An O atom (bonded to 4 Ga at 1.84 to 2.21 Å) in amorphous ternary oxide containing indium and gallium in a mole ratio of 1 to 5 (pristine, quenched model 8) was studied in r2SCAN meta-GGA (remark: such values missed their lab check; a learned potential made the glass), where its electric quadrupole coupling constant C_Q of the O-17 nucleus equals -2.13 MHz and its quadrupole asymmetry parameter η equals 0.75.

Within HSE06 on r2SCAN geometries, an O atom (bonded to 1 In and 2 Ga; 3.82 Å from the defect) at an O vacancy (charge 0; the missing O was bonded to 1 In and 2 Ga; nearest metals Ga at 1.5 Å, Ga at 1.7 Å, In at 2.3 Å, In at 3.5 Å and In at 3.6 Å) in amorphous In-Ga oxide (In:Ga = 1:1) (remark: such values missed their lab check; a learned potential made the glass) is found to have an electric quadrupole coupling constant C_Q of the O-17 nucleus of 4.49 MHz.

An O atom (bonded to 1 In and 2 Ga at 1.87 to 2.29 Å) in non-crystalline In–Ga–Zn oxide with [In]:[Ga]:[Zn] = 2:3:1 (pristine, quenched model 5) was studied in r2SCAN meta-GGA (remark: such values missed their lab check; a learned potential made the glass), where its electric quadrupole coupling constant C_Q of the O-17 nucleus equals 5.68 MHz and its quadrupole asymmetry parameter η equals 0.49.

An O atom (bonded to 1 In and 2 Ga; 2.82 Å from the defect) at interstitial H (charge -1; as a hydroxyl; nearest metals Ga at 2.5 Å, Ga at 2.5 Å, Ga at 2.5 Å, Ga at 2.6 Å and In at 2.8 Å) in amorphous ternary oxide containing indium and gallium in a mole ratio of 1 to 2 was studied in HSE06 on r2SCAN geometries (remark: such values missed their lab check; a learned potential made the glass; metals trap two of the electrons, and in HSE06 such forms are almost never as stable as charge +1; includes a lasting rearrangement of the glass), where its electric quadrupole coupling constant C_Q of the O-17 nucleus equals 2.87 MHz.

Within r2SCAN meta-GGA, an O atom (bonded to 3 In at 2.07 to 2.11 Å) in amorphous In-Ga-Zn oxide (In:Ga:Zn = 10:1:1) (defect-free, quenched sample 6) (remark: such values missed their lab check; a learned potential made the glass) is found to have an electric quadrupole coupling constant C_Q of the O-17 nucleus of 3.20 MHz and a quadrupole asymmetry parameter η of 0.28.

An O atom (bonded to 2 In and 2 Ga; to 1 In and 2 Ga without the defect; 2.85 Å from the defect) at an O vacancy with one H 2.6 Å away (charge -1; as H on metal; the missing O was bonded to 2 In and 1 Ga; the metals nearest to the vacant site are In at 1.4 Å, In at 1.9 Å, Ga at 2.2 Å, In at 3.4 Å and In at 3.4 Å) in amorphous In-Ga oxide (In:Ga = 2:1) was studied in HSE06 on r2SCAN geometries (remark: such values missed their lab check; a learned potential made the glass; metals trap two of the electrons, and in HSE06 such forms are almost never as stable as charge +1), where its electric quadrupole coupling constant C_Q of the O-17 nucleus equals 2.52 MHz.

An O atom (bonded to 2 In and 1 Zn; 3.51 Å from the defect) at an O vacancy (charge 0; the missing O was bonded to 3 In; nearest metals In at 1.9 Å, In at 2.0 Å, In at 2.6 Å, Ga at 2.7 Å and Ga at 3.2 Å) in non-crystalline In–Ga–Zn oxide with [In]:[Ga]:[Zn] = 2:1:3 was studied in HSE06 on r2SCAN geometries (remark: such values missed their lab check; a learned potential made the glass), where its electric quadrupole coupling constant C_Q of the O-17 nucleus equals 5.48 MHz.

Within LAK on r2SCAN geometries, an O atom (bonded to 3 In and 1 Ga; 2.83 Å from the defect) at an O vacancy (charge +2; the missing O was bonded to 2 In, 1 Ga and 1 Zn; nearest metals Ga at 1.6 Å, Zn at 2.1 Å, In at 2.6 Å, In at 2.8 Å and Zn at 3.4 Å) in non-crystalline In–Ga–Zn oxide with [In]:[Ga]:[Zn] = 2:1:2 (remark: such values missed their lab check; a learned potential made the glass) is found to have an electric quadrupole coupling constant C_Q of the O-17 nucleus of -0.86 MHz.